Computed values

## trigonal Ca2SF2 (space group P-3m1), +3% shear strain between [0001] and [1-100]
PET-OMat-S (machine-learned potential) results
lowest optical phonon at the zone centre (negative if imaginary): 141.8 cm⁻¹

## cubic Co3ZrB (space group Pm-3m)
r2SCAN+SOC results
remark: doubtful: the average over energy may be far from the value at the Fermi level itself, and can even change the other way
density of states within about 0.2 eV of the Fermi level: 0.314 states/eV per atom

## tetragonal Mn3VNb2 (space group P4/mmm)
GGA-PBEsol results
formation energy: -0.17 eV/atom

## orthorhombic TaZrCo4Si4 (space group Cmmm)
GGA-PBEsol results
computed band gap: 0.00 eV

## orthorhombic PdPtMgGe (space group Pmmm)
GGA-PBEsol results
density of states within about 0.2 eV of the Fermi level: 0.456 states/eV per atom
mean Fermi velocity: 6.186 10⁵ m/s
shear modulus (Hill average): 35.15 GPa
Young's modulus (Hill average): 97.70 GPa
Drude plasma energy (mean over directions): 6.572 eV
resistivity times mean free path, ρλ (mean over directions): 9.664 10⁻¹⁶ Ω m²

## hexagonal CsIBr2 (space group P63/mmc)
rev-vdW-DF2 results
hole mass (harmonic mean over directions): 1.922 m_e
elastic constant C11: 8.22 GPa
elastic constant C12: 6.60 GPa
elastic constant C13: 6.63 GPa
elastic constant C33: 9.51 GPa

## tetragonal SnAu8 (space group I4/mmm), on the lattice of Pt8Sn
r²SCAN results
mean distance to the nearest neighbour: 2.801 Å
mean distance from the Au site to its 12 nearest neighbours: 2.810 Å

## CoPt (space group P4/nmm)
r²SCAN results
density of states within about 0.2 eV of the Fermi level: 0.818 states/eV per atom
mean Fermi velocity: 4.432 10⁵ m/s
spin polarisation near the Fermi level: -62.43 %
elastic constant C11: 402.6 GPa
elastic constant C12: 90.17 GPa
elastic constant C13: 251.6 GPa

## trigonal Pt2Zr2Se7Te (space group P3m1), +0.5% uniaxial strain along [1-100]
HSE06+D3(BJ) results
computed band gap: 0.00 eV

## Ta5V (space group P4/mmm)
SevenNet-l3i5 (machine-learned potential) results
lowest optical phonon at the zone centre (negative if imaginary): 51.60 cm⁻¹

## rhombohedral SnCrS2 (space group R-3m)
GGA-PBEsol results
remark: not the ground state
lattice constant a: 3.401 Å
lattice constant c: 24.18 Å
density: 4.830 g/cm³
mean distance to the nearest neighbour: 2.445 Å

## orthorhombic NbTl3O4 (space group Imm2), at 6 GPa
HSE results
computed band gap: 2.62 eV